AsKSr (space group Pnma, orthorhombic) was studied in r2SCAN+rVV10, where its minimum Sr–As interatomic distance equals 3.10 angstrom and its minimum K–As interatomic distance equals 3.38 angstrom. Within r2SCAN, Ga2LiPd (space group Fm-3m, cubic) is found to have a minimum Li–Ga interatomic distance of 2.64 angstrom and a minimum Pd–Ga interatomic distance of 2.64 angstrom. Pd4Au4Sn (space group I4/mmm) was studied in r2SCAN, where its minimum Pd–Au interatomic distance equals 2.78 angstrom and its minimum Pd–Sn interatomic distance equals 2.78 angstrom. Within r2SCAN, LuOs2Si2 (space group I4/mmm, tetragonal) is found to have a minimum Os–Si interatomic distance of 2.37 angstrom and a minimum Lu–Os interatomic distance of 3.15 angstrom. InPd6Y12 (space group Im-3, cubic) was studied in r2SCAN, where its minimum Y–Pd interatomic distance equals 2.70 angstrom and its minimum Y–In interatomic distance equals 3.49 angstrom. Within r2SCAN, ScY14Zr (space group P4/mmm, tetragonal) is found to have a minimum Y–Zr interatomic distance of 3.52 angstrom, a minimum Y–Y interatomic distance of 3.53 angstrom and a minimum Y–Sc interatomic distance of 3.54 angstrom. Within r2SCAN, Al2O6PbSi (space group C2/c, monoclinic) is found to have a minimum Si–O interatomic distance of 1.61 angstrom, a minimum Al–O interatomic distance of 1.74 angstrom and a minimum Pb–O interatomic distance of 2.57 angstrom. Within r2SCAN, F6K2PuRb (space group P2_1/c, monoclinic) is found to have a minimum Pu–F interatomic distance of 2.27 angstrom, a minimum K–F interatomic distance of 2.60 angstrom and a minimum Rb–F interatomic distance of 2.68 angstrom.